Simulation summary

The (113) face of ErScNb2Ru4 (No. 123) was studied in r2SCAN meta-GGA, where its work function equals 3.8 eV.

The (113) face of TlBa3Cu8Te2Se6 (No. 123) was studied in r2SCAN meta-GGA, where its work function equals 4.3 eV.